DFT results

Compound, Symmetry, Theory, Correlation contribution to the cohesive energy [eV per atom]
LiZnSb, F-43m, derived from AFQMC on cohesion (with the RPA's size correction), 1.25
potassium lithium antimonide (K2LiSb), Cmcm, derived from AFQMC on cohesion (with the RPA's size correction), 1.00
CaAl2O4, P21/m, derived from AFQMC on cohesion (with the RPA's size correction), 1.84
Be2GeSiN4, I-4, derived from AFQMC on cohesion (with the RPA's size correction), 2.01
BaMg2O8P2, R-3, derived from AFQMC on cohesion (with the RPA's size correction), 1.90
sinoite (N2OSi2), -, derived from AFQMC on cohesion (with the RPA's size correction), 2.09
α-O8P2Sr3, -, derived from AFQMC on cohesion (with the RPA's size correction), 1.96
2H-AgAlO2, -, derived from AFQMC on cohesion (with the RPA's size correction), 1.97
SbSiTe3, R-3, derived from AFQMC on cohesion (with the RPA's size correction), 2.06
ilmenite-type MgSnO3, R-3, derived from AFQMC on cohesion (with the RPA's size correction), 1.98
BeN4Si2Zn, I-4, derived from AFQMC on cohesion (with the RPA's size correction), 2.01
Li2O3Si, Cmc21, derived from AFQMC on cohesion (with the RPA's size correction), 1.65
copper cadmium gallium telluride (CuCd2GaTe4), I-42m, derived from AFQMC on cohesion (with the RPA's size correction), 1.33
Cs2O2SSi, C2/m, derived from AFQMC on cohesion (with the RPA's size correction), 1.63
Cu2InBS4, I-4, derived from AFQMC on cohesion (with the RPA's size correction), 1.81